r2SCAN+rVV10 gives the band of the Si-O stretch of O bonded to Hf and Si (mixed with the motion of the slab's own bonds; one mode per cell) at the reacting site before the step O-H* + O-HfCl3* → (O)2HfCl2* + HCl (earlier: HfCl4 binds at O-H and loses Cl as HCl) on amorphous SiO2 with a surface OH density of 4.1 nm⁻² (1.5 nm² cell) (remark: one small patch, and a learned potential made the glass) a bond length averaged over the stretching bonds of 1.589 Å, a Cartesian force constant of the bonded pair projected onto the bond axis of 29.4 eV/Å² and a relative weight of the specified vibration in the band of 61 %.